First-principles data

1. alpha-molybdenum diboride [P6/mmm], shear strain of +2.25% between the [0001] and [11$\bar{2}$0] directions: r2SCAN (remark: doubtful: differences from other cells or methods may come from unequal k-meshes, smearings or other settings; without LO-TO splitting) highest Γ-point phonon frequency 852 cm^-1